According to r²SCAN, Co5Si (Cmmm) (remark: doubtful; without LO-TO splitting) has a top zone-centre optical mode of 315 1/cm.